Computed values

Crystal, Space group, Case, Method, Remark, Result
Ge3 La1 Ru1, "I4mm, #107", "neutral vacancy on the La sublattice, 25-atom simulation cell", PBEsol, -, DOS within ~0.4 eV of EF 0.486 states/eV per atom
Rh2 Sn1 Ti1, "Immm, #71", -, r2SCAN+SOC, -, DOS within ~0.4 eV of EF 0.544 states/eV per atom
C3 Ge5 Si4 Sn4, "P1, #1", -, LDA, -, DOS within ~0.4 eV of EF 0.102 states/eV per atom
C5 Nb2 Si2 Zr1, "P3m1, #156", "P at the Si position (site 2 of 2), sublattice concentration 1/8", PBEsol, -, DOS within ~0.4 eV of EF 0.318 states/eV per atom
Bi1 Ga1 Ge3 Te6, "Cm, #8", "neutral Cu in an interstitial position, 33-atom simulation cell", HSE06, -, DOS within ~0.4 eV of EF 0.257 states/eV per atom
L12 Ni3Fe, "Pm-3m, #221", "Rh at the Ni position, sublattice concentration 1/24", HSE03, -, DOS within ~0.4 eV of EF 0.288 states/eV per atom; degree of spin polarisation around EF -23.22 %; maximum spin magnetic moment on a single atom 3.513 μ_B
FeCo2Pt, P4/mmm, "Zn substituting for Fe, 25% Zn", HSE06, -, DOS within ~0.4 eV of EF 0.227 states/eV per atom; degree of spin polarisation around EF -36.23 %; net spin magnetization integrated over the cell 26.55 μ_B; maximum spin magnetic moment on a single atom 3.484 μ_B
Au2 Ba1 Mg2, "I4/mmm, #139", "neutral vacancy on the Mg sublattice, 25-atom simulation cell", HSE06, -, DOS within ~0.4 eV of EF 0.423 states/eV per atom
Ba2 Co1 O6 Pt1, "I4/mmm, #139", -, WC, not the ground state, DOS within ~0.4 eV of EF 0.622 states/eV per atom; degree of spin polarisation around EF -67.09 %; maximum spin magnetic moment on a single atom 2.750 μ_B
Rh8 V3 W1, "C2/m, #12", -, HSE06, -, DOS within ~0.4 eV of EF 0.728 states/eV per atom
Ir1 Ru7 Si8, "Fmmm, #69", -, mBEEF, doubtful, DOS within ~0.4 eV of EF 0.289 states/eV per atom
B2 Co2 Hf1, "I4/mmm, #139", "P at the B position, sublattice concentration 1/10", GAM, -, DOS within ~0.4 eV of EF 0.493 states/eV per atom
Mg2IrAl3, R-3m, -, MS-B86bl, -, DOS within ~0.4 eV of EF 0.364 states/eV per atom
Pt2 Pu1, "Fd-3m, #227", -, LDA, -, DOS within ~0.4 eV of EF 2.241 states/eV per atom; degree of spin polarisation around EF 80.16 %; maximum spin magnetic moment on a single atom 4.924 μ_B
Au5 Mg1 Pd2, "Pbam, #55", "neutral vacancy on the Pd sublattice, 32-atom simulation cell", r2SCAN, -, DOS within ~0.4 eV of EF 0.276 states/eV per atom
Au4 Si3 Sr2 Zn1, "C222, #21", "Al at the Si position (5-fold site), sublattice concentration 1/9", r2SCAN+SOC, -, DOS within ~0.4 eV of EF 0.368 states/eV per atom
WTi7Si5Ge3, Pm, "neutral Ti vacancy (site 3 of 7), 32-atom cell", HSE03, -, DOS within ~0.4 eV of EF 0.454 states/eV per atom
Al8 Mn4 Y1, "I4/mmm, #139", "Fe at the Mn position, x_Fe = 25%", r2SCAN, -, DOS within ~0.4 eV of EF 0.432 states/eV per atom; degree of spin polarisation around EF -31.45 %; net spin magnetization integrated over the cell 9.512 μ_B; maximum spin magnetic moment on a single atom 3.007 μ_B
HfTaTeSSe2, C2/m, -, r2SCAN+rVV10, -, DOS within ~0.4 eV of EF 0.368 states/eV per atom
As1 Bi1 P4 Y6, "C2/m, #12", -, HSE06, -, DOS within ~0.4 eV of EF 0.080 states/eV per atom
Au3 Hf3 Ir2, "P-62m, #189", -, r2SCAN+D3(BJ), doubtful, DOS within ~0.4 eV of EF 0.446 states/eV per atom
Cr1 Ti1, "P6_3/mmc, #194", -, HSE06, -, DOS within ~0.4 eV of EF 0.999 states/eV per atom
Al4 Ca2 Cu1 Ga3, "C222, #21", "In at the Ga position (5-fold site), sublattice concentration 1/9", HSE06, -, DOS within ~0.4 eV of EF 0.220 states/eV per atom
Hf2Nb2S5Te3, Pm, "Bi substituting for Te (site 3 of 3), 1 in 6", rVV10, "doubtful: the average over energy may be far from the value at the Fermi level itself, and can even change the other way", DOS within ~0.4 eV of EF 0.530 states/eV per atom